First-principles data

r2SCAN+rVV10 run on YKP2Se6 (P212121) finished: mh* along c = 4.2 mₑ, a-axis hole effective mass = 5.8 mₑ, mh* along b = 7.6 mₑ